Simulation summary

We ran r²SCAN with HSE06 band edges on Bi on C's site in 3C-SiC (F-43m) (remark: a further charge may be stable; this method missed its lab check) and found that its most positive stable charge state is 2 e and its minimum stable charge q_min is 0.00 e. We ran r²SCAN with HSE06 band edges on a tantalum interstitial (Ta_i) in rhombohedral aluminium trifluoride (remark: a lower state may be missing) and found that its most positive stable charge state is 5 e and its minimum stable charge q_min is -2 e. When Ir on Hf's site in monoclinic HfO2 (P21/c) is calculated with HSE06 (remark: a charge may not be stable; the carriers may be the host's own), the most positive stable charge state is 3 e. When Sb on Ge's site in rutile GeO2 (P42/mnm) is calculated with DD-RSH-CAM (remark: a further charge may be stable; this method missed its lab check), the most positive stable charge state is 1 e and the minimum stable charge q_min is 0.00 e. We ran DD-RSH-CAM on nitrogen on the oxygen site (N_O) in quartz (silicon(IV) oxide) (No. 154) (remark: this method missed its lab check) and found that its most positive stable charge state is 1 e and its minimum stable charge q_min is -1 e. We ran r²SCAN with HSE06 band edges on a phosphorus interstitial (P_i) in Al7BN8 (No. 8) (ordered alloy) (remark: a lower state may be missing; a further charge may be stable) and found that its most positive stable charge state is 3 e and its minimum stable charge q_min is -3 e. When rhenium on the boron site (Re_B) in hexagonal boron nitride is calculated with DD-RSH-CAM, the most positive stable charge state is 2 e and the minimum stable charge q_min is -2 e. When nickel on the tantalum site (Ni_Ta) in orthorhombic tritantalum pentanitride (occupying 8f with 6 N neighbours at an average 2.09 Å) is calculated with r²SCAN with HSE06 band edges (remark: a further charge may be stable; this method missed its lab check), the most positive stable charge state is 0.00 e and the minimum stable charge q_min is -3 e. We ran HSE06 on magnesium on the aluminum site (Mg_Al) in Al3YN4 (No. 8) (atomically ordered alloy, substitution at the 2a Wyckoff site, 4 neighbouring N atoms, average site–N distance 1.95 Å) (remark: a further charge may be stable; not checked against measurements) and found that its most positive stable charge state is 1 e and its minimum stable charge q_min is -1 e. We ran r²SCAN with HSE06 band edges on lanthanum on the silicon site (La_Si) in zinc-blende Ge0.5Si0.5 (No. 216) (remark: this method missed its lab check) and found that its most positive stable charge state is 1 e and its minimum stable charge q_min is -1 e. When palladium on the zirconium site (Pd_Zr) in polar orthorhombic zirconium(IV) oxide is calculated with DD-RSH-CAM (remark: the carriers may be the host's own; a charge may not be stable), the most positive stable charge state is 2 e. When molybdenum on the gallium site (Mo_Ga) in monoclinic gallium sesquioxide (Wyckoff position 4i, 4-fold coordinated by O, average bond length 1.85 Å) is calculated with HSE06 (remark: a further charge may be stable), the most positive stable charge state is 3 e and the minimum stable charge q_min is 0.00 e.